First-principles data

According to r2SCAN, BaB2S6 (space group Cmce) (evaluated at temperature T = 300 K) has a lattice thermal conductivity along the a axis of 2.8 W/m·K, a lattice contribution to the b-axis thermal conductivity of 2.4 W/m·K and a lattice part of the thermal conductivity along c of 0.79 W/m·K.
At the r²SCAN+U level, BiNi2InO6 (space group R3) (evaluated at temperature T = 300 K) shows a κL of 12 W/m·K, a κ_lat without phonon-isotope scattering of 12 W/m·K, a phonon thermal conductivity κph in grains of size 100 nm of 5.6 W/m·K, a thermal diffusivity due to phonons of 4.1 mm²/s, a ρc_v of 2.84 MJ/(m³ K) and a specific-heat-weighted anharmonic phonon linewidth in percent of frequency of 1.5.
According to r2SCAN, Al2GeO5 (space group Cmcm) (evaluated at temperature T = 300 K) has a κL of 10 W/m·K, a κ_lat without phonon-isotope scattering of 10 W/m·K, a phonon thermal conductivity κph in grains of size 100 nm of 6.0 W/m·K, a thermal diffusivity due to phonons of 3.6 mm²/s, a ρc_v of 2.81 MJ/(m³ K) and a specific-heat-weighted anharmonic phonon linewidth in percent of frequency of 3.3.
According to r2SCAN, RuP2O7 (space group P-1) (evaluated at temperature T = 600 K) has a lattice thermal conductivity along the a axis of 4.6 W/m·K, a lattice contribution to the b-axis thermal conductivity of 3.9 W/m·K and a lattice part of the thermal conductivity along c of 3.4 W/m·K.
According to r²SCAN+rVV10, ThTe2I2 (space group C2/m) (at 300 K) has a lattice thermal conductivity along the a axis of 0.85 W/m·K, a lattice contribution to the b-axis thermal conductivity of 1.2 W/m·K and a lattice part of the thermal conductivity along c of 0.51 W/m·K.
At the r2SCAN level, Sr3TbRhO6 (space group R-3c) (evaluated at temperature T = 600 K) shows a κL of 2.7 W/m·K, a κ_lat without phonon-isotope scattering of 2.7 W/m·K, a phonon thermal conductivity κph in grains of size 100 nm of 2.3 W/m·K, a thermal diffusivity due to phonons of 1.0 mm²/s, a ρc_v of 2.76 MJ/(m³ K) and a specific-heat-weighted anharmonic phonon linewidth in percent of frequency of 4.0.
At the r2SCAN level, AgSiF6 (space group P-1) (evaluated at temperature T = 300 K) shows a κL of 3.4 W/m·K, a κ_lat without phonon-isotope scattering of 3.4 W/m·K, a phonon thermal conductivity κph in grains of size 100 nm of 2.8 W/m·K, a thermal diffusivity due to phonons of 1.3 mm²/s, a ρc_v of 2.64 MJ/(m³ K) and a specific-heat-weighted anharmonic phonon linewidth in percent of frequency of 3.2.
At the r2SCAN level, Ba3MgRu2O9 (space group P-3m1) (evaluated at temperature T = 300 K) shows a κL of 6.6 W/m·K, a κ_lat without phonon-isotope scattering of 6.7 W/m·K, a phonon thermal conductivity κph in grains of size 100 nm of 4.2 W/m·K, a thermal diffusivity due to phonons of 2.6 mm²/s, a ρc_v of 2.56 MJ/(m³ K) and a specific-heat-weighted anharmonic phonon linewidth in percent of frequency of 1.7.